First-principles data

1. amorphous SiO2 with 4.1 OH/nm², reaction O-H* + SiH(NMe2)3 → O-SiH(NMe2)2* + HNMe2 (SiH(NMe2)3 = tris(dimethylamino)silane) at a full inhibitor layer of (dimethylamino)trimethylsilane (bound by SiMe3(NMe2) + H* → SiC3H9* + C2H7N; 2.8 per nm²), less one molecule per cell,, 1.45 nm² surface unit cell, gas-phase pressure of 10 Pa: transition-state theory on optB88-vdW//r2SCAN+rVV10 (remark: not checked against measurements; a higher saddle may lie on the way; an unconfirmed saddle; one patch of a glass that a learned potential made; the by-product is still bonded; the slab has a lower form; with estimated vibrations) log10 of the site-normalised net rate (s⁻¹) at 150 °C, parallel reactions not considered -3.6, log10 of the site-normalised net rate (s⁻¹) at 250 °C, parallel reactions not considered -3.5, log10 of the site-normalised net rate (s⁻¹) at 350 °C, parallel reactions not considered -3.4
2. bare W(110), reaction Zr(NMe2)4 → C8H23N4Zr* + H* (by C-H scission; Zr(NMe2)4 = tetrakis(dimethylamido)zirconium), 1.13 nm² cell, gas at 10 Pa: transition-state theory on optB88-vdW//r2SCAN+rVV10 (remark: r2SCAN+rVV10 missed its lab check on sticking probabilities) log10 of the site-normalised net rate (s⁻¹) at 150 °C, parallel reactions not considered 4.2, log10 of the site-normalised net rate (s⁻¹) at 250 °C, parallel reactions not considered 4.1, log10 of the site-normalised net rate (s⁻¹) at 350 °C, parallel reactions not considered 4.1, log10 of the site-normalised net rate (s⁻¹) at 450 °C, parallel reactions not considered 4.1
3. bare (0001) face of ruthenium, reaction SiMe2(C2H4CF3)(NMe2) → C7H15F3NSi* + H* (by C-H scission; SiMe2(C2H4CF3)(NMe2) = (dimethylamino)dimethyl(3,3,3-trifluoropropyl)silane), 1.01 nm² surface unit cell, gas-phase pressure of 10 Pa: transition-state theory on optB88-vdW//r2SCAN+rVV10 (remark: r2SCAN+rVV10 missed its lab check on sticking probabilities; assumes that the H is carried off; crowded by its periodic images) log10 of the site-normalised net rate (s⁻¹) at 150 °C, parallel reactions not considered 4.3, log10 of the site-normalised net rate (s⁻¹) at 250 °C, parallel reactions not considered 4.2, log10 of the site-normalised net rate (s⁻¹) at 350 °C, parallel reactions not considered 4.0, log10 of the site-normalised net rate (s⁻¹) at 450 °C, parallel reactions not considered 3.4
4. a-Si3N4 slab terminated by NH2 (4.3 nm⁻²) and NH (4.3 nm⁻²), reaction [C2H3O2]* + Ru(dmbd)(CO)3 → [C2H3O2]Ru(dmbd)(CO)2* + CO (Ru(dmbd)(CO)3 = tricarbonyl(2,3-dimethylbutadiene)ruthenium) at a full inhibitor layer of acetic acid (bound by AcOH + NH2* → C2H3O2* + NH3; 4.3 per nm²), less one molecule per cell,, 1.16 nm² surface unit cell, gas-phase pressure of 10 Pa: transition-state theory on ωB97M-V//r2SCAN+rVV10 (remark: not checked against measurements; an unconfirmed saddle; its edge-sharing tetrahedra may be unusually reactive; one patch of a glass that a learned potential made; the slab has a lower form; with estimated vibrations) log10 of the site-normalised net rate (s⁻¹) at 150 °C, parallel reactions not considered -14.6, log10 of the site-normalised net rate (s⁻¹) at 250 °C, parallel reactions not considered -12.4, log10 of the site-normalised net rate (s⁻¹) at 350 °C, parallel reactions not considered -10.9